Computed values

We ran r2SCAN+rVV10 on BuNH2 adsorbed on bare W(110) (coverage 0.88 per nm², intact) and found that its shortest bond from adsorbate N to surface W is 2.29 Å, its largest change in C-N bond length on adsorption is 0.026 Å, its largest change in C-C bond length on adsorption is -0.015 Å and its largest change in C-H bond length on adsorption is 0.014 Å. We ran a collision-limit estimate on CCSD(T)//PBE0-D3(BJ) on the gas-phase reaction HfCl(OH)3 → Hf(OH)3 + Cl (remark: not checked against measurements) and found that its log10 of an upper bound on the high-pressure rate constant in s⁻¹ (200 °C) is -40.2, its log10 of an upper bound on the high-pressure rate constant in s⁻¹ (300 °C) is -30.4 and its log10 of an upper bound on the high-pressure rate constant in s⁻¹ (400 °C) is -23.5.